| Formula | Symmetry | System | Theory | Remark | net μ$_{spin}$ per cell [Bohr magnetons] | Largest local magnetic moment (spin contribution) [Bohr magnetons] |
|---|---|---|---|---|---|---|
| Sn3Ge11Si2 | P3m1 | neutral Ge vacancy (site 6 of 11), 48-atom cell | WC | doubtful | 0.227 | 0.040 |